Compound, Symmetry, System, Theory, Remark, Calculated band gap [eV]
trigonal Bi₃Sb₂Te, P3̄m1, -, HSEsol, -, 0.0
CdIn4P4Se, R3m, -, M08-HX, -, 3.4
monoclinic AgGaSe₂O₈, C2/m, -, r2SCAN0, -, 4.3
monoclinic Cu₂HgSiSeS₂Te, Cm, -0.5% strain applied along the [100] axis, PBEsol+D3(BJ), -, 0.4
Y4InZn, P4/mmm, -, HSE06 hybrid DFT, -, 0.0
tetragonal YCu₃Ge, P4mm, in the YPt₃Ge lattice, HSE06 hybrid DFT, -, 0.0
rhombohedral HgZn₃S₃Te, R3m, -1.6% strain applied along the [11̄00] axis, r2SCANh+SOC, doubtful, 0.1
InNbO4, F-43m, -, Hartree-Fock, -, 13.2
rhombohedral ordered Si₀.₅Ge₀.₁₂₅Sn₀.₃₇₅, R3, -, r2SCAN meta-GGA, -, 0.0
Ga4Se7S, P1, -, MS0, -, 1.3
rhombohedral ordered Mg₀.₂Cd₀.₈Se, R3m, under biaxial strain of -2.4% in the (0001) plane, HISS, -, 2.1
tetragonal AuAgAl₂, P4/mmm, -, HSEsol, -, 0.0